Within PBE-D3, SiH2(N1CCCCC1)2 at a temperature of 100 °C is found to have a transition-structure energy on the oxide substrate of 0.02 eV, an energy of reaction on the oxide of -0.57 eV, a log10 of the oxide selectivity of 7.05 and a log10(coated area/total area) for the slower surface of -6.57. SiEt3(OMe), 120 °C was studied in B3LYP-D3(BJ), where its transition-structure energy on the oxide substrate equals 0.97 eV and its energy of reaction on the oxide equals -0.34 eV. Within B3LYP-D3(BJ), tris(dimethylamino)silane (TDMAS) at 180 °C is found to have a transition-structure energy on the oxide substrate of 0.24 eV and an energy of reaction on the oxide of -0.83 eV. SiH2Me(N(C(C)(C)C)C(C)(C)C), 200 °C was studied in B3LYP-D3(BJ), where its transition-structure energy on the oxide substrate equals 0.15 eV and its energy of reaction on the oxide equals -1.20 eV. the alkoxysilane Me(MeO)SiH2 at 150 °C was studied in B3LYP-D3(BJ), where its transition-structure energy on the oxide substrate equals 0.83 eV and its energy of reaction on the oxide equals -0.24 eV. BDMADMS at a process temperature of 300 °C was studied in PBE-D3, where its transition-structure energy on the oxide substrate equals 0.25 eV, its energy of reaction on the oxide equals -0.68 eV and its log10 of the oxide selectivity equals 6.91. Within B3LYP-D3(BJ), 1-(azetidin-1-yl)-1-methyl-N-(propan-2-yl)silanamine at 150 °C is found to have a transition-structure energy on the oxide substrate of 0.01 eV and an energy of reaction on the oxide of -0.77 eV. Within PBE-D3, BCl2(OMe), 150 °C is found to have a transition-structure energy on the oxide substrate of 0.28 eV, an energy of reaction on the oxide of -0.47 eV, a log10 of the oxide selectivity of -4.64 and a log10(coated area/total area) for the slower surface of -3.35.